{"compound": "aqueous acid–base equilibrium [Ta(C2O4)(OH)3(H2O)] ⇌ H⁺ + [Ta(C2O4)(OH)4]⁻", "system": "ligand, in any protonation state: oxalate", "method": "ωB97M-V/SMD//B3LYP-D4 with no outer waters and a literature proton hydration energy", "remark": "this method missed its lab check; the method's mean absolute error on like measurements is 4.1 log units", "dissociation constant (pKa, 25 °C)": -0.4, "standard Gibbs free energy of reaction at 25 °C [kJ mol⁻¹]": -2.5}
{"compound": "gaseous SnMe3(NH2)⁻", "system": "doublet, anion of: amidotrimethyltin", "method": "ωB97X-D3(BJ)", "remark": "the ion is at best metastable", "zero-point energy E_ZP [eV]": 3.517}
{"compound": "O vacancy near the amorphous ZrO2/amorphous Al2O3 interface", "system": "0.1 Å into the amorphous Al2O3 from interface 1, at a site bonded to 1 Al + 2 Zr", "method": "HSE06", "remark": "one site in one model; one charge is only metastable; the glass itself may hold the carrier; the defect moves or rebonds away from this site; a nearby site is lower; a lower state of another sort isn't counted; this method missed its lab check", "(+1/0) charge transition level above the a-ZrO2 VBM [eV]": 5.44, "energy from the +1/0 transition level up to the amorphous ZrO2 CBM [eV]": -0.38, "(+1/0) charge transition level above the a-Al2O3 VBM [eV]": 5.49, "energy from the +1/0 transition level up to the amorphous Al2O3 CBM [eV]": -0.05}
{"compound": "splitting of adsorbed Si3H8 into adsorbed SiH3SiH2SiH2 and one hydrogen adatom on the silicon-terminated (10-11) plane of hexagonal MoSi2", "method": "harmonic transition-state theory on optB88-vdW//rev-vdW-DF2", "remark": "the same calculation in rev-vdW-DF2 missed its lab check on barriers; a bond is so stretched that an adsorbate may be little more than its pieces; the saddle has no imaginary mode on a rigid slab; the saddle is mainly another motion than the bond's breaking", "common logarithm of the rate constant of the back reaction in s⁻¹ per site, at 300 °C and unit coverages": 2.4}
{"compound": "P42/nmc tetragonal Hf0.5Zr0.5O2, Sc on 12.5% of cation sites, compensating O vacancies on 3.12% of O sites", "system": "clamped to the polar phase's (111) plane at +2% biaxial strain, in its own lowest orientation, one quasi-random Hf14Zr14Sc4O62 cell", "method": "r2SCAN+rVV10", "remark": "not checked against measurements; the tetragonal cell is distorted, and is tetragonal only on average", "shortest edge length of the pseudo-cubic unit cell [Å]": 5.098, "middle pseudocubic lattice parameter [Å]": 5.110, "largest pseudocubic lattice parameter [Å]": 5.177}
{"compound": "gaseous AlH(SMe)", "system": "name: hydrido(methanethiolato)aluminium", "method": "ωB97X-D3(BJ)", "Al–H interatomic distance (central atom to ligand) [Å]": 1.596, "aluminum–sulfur distance [Å]": 2.175, "∠H–Al–S [degrees]": 114}
{"compound": "one Mo atom on free-standing pristine monolayer 1H-MoS2, at 6% biaxial tension", "system": "where it lands, in a periodic sheet of 81 atoms", "method": "HSE06+rVV10 on r2SCAN+rVV10 geometries", "remark": "the spin state depends on the k-mesh", "HOMO energy relative to the vacuum level on the atom's side [eV]": -5.31, "lowest unoccupied molecular orbital (LUMO) energy with respect to the vacuum on the atom's side of the sheet [eV]": -4.81}
{"compound": "gaseous Au(CO)⁺", "system": "singlet, cation of: carbonylgold", "method": "ωB97X-D3(BJ)", "harmonic frequency ω_1 (of 4 modes, lowest first) [1/cm]": 305, "harmonic frequency ω_2 (of 4 modes, lowest first) [1/cm]": 307, "harmonic frequency ω_3 (of 4 modes, lowest first) [1/cm]": 368, "harmonic frequency ω_4 (of 4 modes, lowest first) [1/cm]": 2353}
{"compound": "amorphous oxide with a metal composition of In:Ga:Zn = 3:2:1", "system": "In atom (bonded to 5 O; 3.48 Å from the defect) at an O vacancy (charge 0; the missing O was bonded to 2 In and 2 Ga; nearest metals In at 2.1 Å, In at 2.1 Å, Ga at 2.1 Å, Ga at 2.4 Å and In at 3.5 Å)", "method": "HSE06 on r2SCAN geometries", "remark": "such values missed their lab check, which had only other elements; a learned potential made the glass", "indium-115 quadrupolar coupling C_Q [MHz]": -100}
{"compound": "amorphous InGaZnO4 (cooled at 270 K/ps)", "system": "H atom (neighbours In at 1.85 Å (which has 4 O), Ga at 1.93 Å (4 O); nearest O at 2.53 and 2.58 Å) at an O vacancy holding one H (charge -1; as H on metal; the missing O was bonded to 2 In and 1 Ga; nearest metals Ga at 1.6 Å, In at 2.1 Å, In at 2.7 Å, Ga at 3.5 Å and Ga at 3.6 Å)", "method": "r²SCAN", "remark": "such values missed their lab check, which had only other elements; a learned potential made the glass; it may ionize in a larger cell; metals trap two of the electrons, and in HSE06 such forms are almost never as stable as charge +1", "nuclear quadrupole coupling constant C_Q of ²H [MHz]": 0.050, "quadrupole asymmetry parameter η": 0.27}
{"compound": "the reaction 2 Ru(dmbd)(CO)3(g) + 3 SiCl4(g) + 4 H2(g) → Ru2Si3(s) + 4 CH3CCH(g) + 6 CO(g) + 12 HCl(g)", "system": "dmbd: 2,3-dimethylbutadiene", "method": "ωB97M-V with measured sublimation enthalpies and rev-vdW-DF2's formation energy of the solid", "remark": "this method missed its lab check", "298 K reaction enthalpy [eV]": 15.83}
{"compound": "wurtzite aluminum nitride", "system": "O incorporated on the N sublattice, charge -1, O relaxed off the site, no free-carrier scattering, 1e20 defects/cm³, 300 K, relaxation-time approximation", "method": "PBEsol (partly with r2SCAN force constants) + T-matrix and Boltzmann transport", "remark": "the same calculation in r2SCAN missed its lab check on dopants that give free carriers; the defect's scattering is probably a little low", "50% accumulation frequency of the lattice thermal conductivity [THz]": 5.8, "cutoff phonon mean free path for 50% accumulation of κ_lat [nm]": 68}
{"compound": "alpha-alumina", "space_group": "R-3c", "system": "Ge incorporated on the Al sublattice paired with H at an interstitial site, charge -2, C3 symmetry, local vibrational mode: the highest of 2, mainly a stretch of Ge-H", "method": "HSE06 at r2SCAN's lattice", "remark": "rough, as the stretch pulls hard on its neighbours", "harmonic frequency [1/cm]": 2442}
{"compound": "gaseous B(vinyl)2", "system": "name: divinylboron", "method": "binary-encounter-Bethe (BEB) theory on Hartree-Fock orbitals with an ωB97M-V threshold", "remark": "not checked against measurements", "peak total electron-impact ionisation cross-section [Å²]": 11.8, "electron ionization (EI) cross-section peak energy [eV]": 70}
{"compound": "α-germanium", "system": "Rh substitutional, at the measured lattice, charge -1", "method": "r²SCAN", "net Bader charge of one germanium atom located 2.3 Å from the center of the defect, for the lower-valued of 2 kinds of site there [e]": 0.10, "mean net Bader charge of 2 germanium atoms located 2.3 Å from the center of the defect (algebraically higher of 2 site types there) [e]": 0.22, "Bader partial charge q on one germanium atom lying 2.4 Å from the defect center [e]": 0.03, "average partial charge from Bader analysis of 4 germanium atoms 3.8 Å away from the defect center [e]": -0.01, "average partial charge from Bader analysis of 2 germanium atoms 3.9 Å away from the defect center [e]": -0.01, "average partial charge from Bader analysis of 4 germanium atoms 4.1 Å away from the defect center [e]": -0.01}
{"compound": "bare W(110) slab", "system": "reaction HfCl4 → HfCl3* + Cl* at a full inhibitor layer of hexanethiol (bound by HexSH → C6H13S* + ½ H2; 6.1 per nm²), less one molecule per cell,, 1.48 nm² cell", "method": "r2SCAN+rVV10", "remark": "not checked against measurements; the inhibitors move aside, over an unknown barrier; the reference layer relaxed to a lower form", "ΔE, separated reactants → adsorbed products [eV]": -0.84}
{"compound": "hydroxylated α-cristobalite SiO2(101) with 4.9 single silanols per nm²", "system": "reaction O-TaCl4* + BEt3 → O-TaEtCl3* + BEt2Cl (ligand swap with a co-reactant; following O-H* + TaCl5 → O-TaCl4* + HCl; the grafted Ta is bonded to one O and one OH of the surface), 1.63 nm² cell", "method": "ωB97M-V//r2SCAN+rVV10", "remark": "not checked against measurements; a higher saddle may lie on the way", "ΔE‡ (from the adsorbed state) [eV]": 1.24, "apparent barrier referenced to separated reactants [eV]": 0.59, "energy barrier of the reverse surface reaction, from adsorbed products [eV]": 0.59, "ΔE‡_overall, largest rise from any state to a subsequent one, desorption step included [eV]": 1.24}
{"compound": "isolated system of one neutral silicon atom and one neutral palladium atom", "system": "lowest electronic state found, head-on collision, by centre-of-mass energy", "method": "scalar-relativistic Hartree-Fock", "remark": "not checked against measurements", "minimum approach distance at an energy of 1 eV [Å]": 1.776, "minimum approach distance at an energy of 3 eV [Å]": 1.654, "minimum approach distance at an energy of 10 eV [Å]": 1.458, "minimum approach distance at an energy of 30 eV [Å]": 1.243, "minimum approach distance at an energy of 100 eV [Å]": 1.001, "minimum approach distance at an energy of 300 eV [Å]": 0.772}
{"compound": "the gas-phase dissociation CHClBr → CHBr + Cl", "method": "B2GP-PLYP-D3(BJ)//ωB97X-D3(BJ)", "remark": "not checked against measurements; a ground state's spin is unsure", "bond dissociation energy (BDE) at 0 K [eV]": 3.68}
{"compound": "H2O/2OH defect from one additional water molecule in amorphous In-Ga-Zn-O (cation composition 1:1:4)", "method": "DD-PBE0", "remark": "a learned potential made the glass; not checked against measurements, and a related check on crystals missed", "standard deviation over sites beside voids of the energy as two hydroxyls less that as the whole molecule [eV]": 0.63}
{"compound": "tellurium atom replacing selenium in a free-standing InSe monolayer", "method": "r2SCAN+rVV10", "remark": "not checked against measurements", "neutral-defect formation energy with μ_Te and μ_Se from solid Te and solid Se [eV]": 0.50}
{"compound": "N(CH3)2 adsorbed on Si-terminated NiSi2(111)", "method": "rev-vdW-DF2", "net Bader charge of the adsorbate [e]": -0.71, "ΔΦ upon adsorption (1 adsorbate per 1.15 nm²) [eV]": -0.39, "highest adsorbate normal-mode frequency (harmonic approximation) [1/cm]": 2986}
{"compound": "V_O in the a-Al2O3/Mo(110) stack (two Mo(110) electrodes, O excess of 6.2 nm⁻²)", "system": "1.2 Å from the electrode's outer plane at interface 1, at a site bonded to 1 Al + 3 Mo, 8.9×10¹³ per cm²", "method": "r²SCAN", "remark": "one site in one model; only its sign was checked against measurements", "shift of the metal/oxide barrier for electrons (positive toward higher effective work function) [eV]": -0.03}
{"compound": "free-standing ZrO2 slab (parent phase: tetragonal P42/nmc, orientation: (101), cation layers: 5)", "system": "indexed on a 3.6 × 3.6 × 5.2 Å cell, with 3 HCl taken up on each face per 45 Å² cell", "method": "r2SCAN+rVV10", "remark": "not checked against measurements", "layer-resolved ECoN averaged over both slab faces, cation layer 1 from the surface": 5.9, "layer-resolved ECoN averaged over both slab faces, cation layer 2 from the surface": 6.2, "layer-resolved ECoN averaged over both slab faces, cation layer 3 from the surface": 6.3}